Simulation summary

DFT-HSE06 run on m-zirconium oxide, interstitial O next to a Nb atom occupying a Zr lattice site, in its lowest form at each charge (remark: not checked against measurements) finished: (-/2-) thermodynamic transition level above the valence band edge = 4.25 eV, pressure coefficient of the energy separation from the VBM up to the (-1/-2) level = 15 meV/GPa, shift per unit pressure of the (-1/-2) trap depth measured from the conduction band edge, EC − ET = -19 meV/GPa
DFT-HSE06 run on Al4Sb3As (P-43m), C interstitial, an ordered alloy (remark: a lower state may be missing; spin-orbit coupling matters here, and is left out; this method missed its lab check) finished: (+/0) thermodynamic transition level above the valence band edge = 0.28 eV, (+/0) thermodynamic transition level below the conduction band edge = 1.14 eV, (0/-) thermodynamic transition level above the valence band edge = 0.85 eV, (0/-) thermodynamic transition level below the conduction band edge = 0.57 eV, (-/2-) thermodynamic transition level above the valence band edge = 1.12 eV, (-/2-) thermodynamic transition level below the conduction band edge = 0.31 eV
DD-r²SCAN run on cubic Y2O3 (Ia-3), Ca on Y's site next to a vacancy of O, in its lowest form at each charge (remark: not checked against measurements) finished: (0/-) thermodynamic transition level above the valence band edge = 5.43 eV, pressure coefficient of the energy separation from the VBM up to the (0/-1) level = 12 meV/GPa, shift per unit pressure of the (0/-1) trap depth measured from the conduction band edge, EC − ET = 17 meV/GPa
DFT-r2SCAN run on MgO (Fm-3m), C on O's site, net spin 1 μB at charge +3 and 2 μB at charge +2, in a metastable form at charge +3 (remark: it has rearranged away from the named sites; one charge is never the lowest (negative U); this method missed its lab check) finished: (3+/2+) thermodynamic transition level above the valence band edge = 0.46 eV, (3+/2+) thermodynamic transition level below the conduction band edge = 5.23 eV
DFT-HSE06 run on orthorhombic antimony(III) sulfide, P atom occupying a S lattice site, on the 4c site with 3 Sb neighbours at a mean 2.72 Å (remark: an unsure finite-size correction; not checked against measurements) finished: (5+/-) thermodynamic transition level above the valence band edge = 0.70 eV, (5+/-) thermodynamic transition level below the conduction band edge = 1.14 eV
DFT-HSE06 run on CuAu-I GaAlAs2, Fe interstitial, an ordered alloy (remark: a lower state may be missing; less sure for a partly filled d or f shell; a charge may not be stable; this method missed its lab check) finished: (2+/+) thermodynamic transition level above the valence band edge = 0.23 eV, (2+/+) thermodynamic transition level below the conduction band edge = 1.61 eV
DFT-HSE06 run on cubic diamond (carbon), H interstitial next to a monovacancy, net spin 2 μB at charge -1 and 1 μB at charge -2 finished: (-/2-) thermodynamic transition level above the valence band edge = 4.44 eV, (-/2-) thermodynamic transition level below the conduction band edge = 0.86 eV
HSE06 on r²SCAN geometries run on interstitial Rb in p-OSG (SiCOH), CH3/Si = 2/3, mean over cells' lowest sites (remark: not checked against measurements; the glass is a bond-switching model; charge or spin leaves the guest in some cells; an electronic state is unsure) finished: (+/0) thermodynamic transition level above the valence band edge = 6.04 eV
DFT-HSE06 run on cubic boron arsenide, Er atom occupying a B lattice site (remark: not converged with the cell's size; a charge may not be stable; 4f levels left out) finished: (2+/+) thermodynamic transition level above the valence band edge = 0.27 eV, (2+/+) thermodynamic transition level below the conduction band edge = 1.56 eV
G0W0@r²SCAN + r²SCAN relaxation energies run on Al8SbAs7 (F-43m), Pd on Al's site, an ordered alloy, on the 16e site with 3 As + 1 Sb neighbours at a mean 2.49 Å (remark: less sure for a partly filled d or f shell; a charge may not be stable; a lower state may be missing; not converged with the cell's size; not checked against measurements) finished: (-/2-) thermodynamic transition level above the valence band edge = 1.78 eV
G0W0@r²SCAN + r²SCAN relaxation energies run on YAG (yttrium aluminum garnet) (Ia-3d), Au interstitial (remark: a lower state may be missing; spin-orbit coupling matters here, and is left out; less sure for a partly filled d or f shell; a charge may not be stable; an unsure finite-size correction; the carriers may be the host's own; the host's gap may be too narrow; not converged with the cell's size; not checked against measurements) finished: (5+/3+) thermodynamic transition level above the valence band edge = 0.05 eV
DFT-r2SCAN run on wurtzite gallium(III) nitride, N vacancy next to a Be atom occupying a Ga lattice site, in its lowest form at each charge (remark: its two charges lie on unlike sites or axes; not checked against measurements) finished: (2+/0) thermodynamic transition level above the valence band edge = 0.43 eV, pressure coefficient of the energy separation from the VBM up to the (+2/0) level = -37 meV/GPa, shift per unit pressure of the (+2/0) trap depth measured from the conduction band edge, EC − ET = 72 meV/GPa